Simulation summary

amorphous phase of Si₄O₅N₂, reaction Si-O + HF → Si-F + H-O of one molecule with one Si-O bond, one typical bond, r = 1.59 Å, θ(Si–O–Si) = 128°, nearest neighbors of attacked Si: 4 O, of leaving O: 2 Si
functional: r2SCAN+rVV10
remark: this method missed its lab check on reaction energies; a learned potential made the glass; the attacked bond doesn't fully break
net reaction energy E_rxn (reference: molecule in vacuum and empty glass matrix, negative values favorable): 0.60 eV

bare Mo(110), reaction CH3S* → CH3* + S* at a full inhibitor layer of methanethiol (bound by MeSH → CH3S* + ½ H2; 7.8 per nm²), 1.54 nm² cell
functional: RPBE//r2SCAN+rVV10
remark: r2SCAN+rVV10 missed its lab check on layers' densities and losses; the products may lie far above their lowest places
energy change of reaction, with the products still adsorbed: 0.12 eV